Calculated properties

* MnFeCoPd (I-4m2): PBEsol+SOC (remark: not the ground state) density of states N(E) averaged over approximately EF ± 0.2 eV 1.463 states/eV per atom, maximum spin magnetic moment on a single atom 2.190 Bohr magnetons, magnitude of the largest atomic orbital magnetic moment 0.053 Bohr magnetons